Compound; Symmetry; System; Method; Remark; γ_surf [J/m^2]; measured
silver (Ag); R-3m, no. 166; (11-20) face, film thickness 8.6 Å; EAM (force field); -; 1.08; Ag (Fm-3m): mean surface energy 1.14 J/m² (crystal-vapour)
AlV; P-6m2; (11-20) surface, 8.2 Å film; DFT (PBE); doubtful: it includes the strain energy of another functional's geometry; 1.96; -
bcc Fe; Im-3m; (001) surface, 8.4 Å film; EAM (force field); -; 1.79; Fe (δ, Im-3m): mean surface energy 2.22 J/m² (high temperature, printed temperature unit doubtful)
Ba3Al3SiGe2; R32, no. 155; (10-10) face, film thickness 6.6 Å; DFT (PBE); -; 0.72; -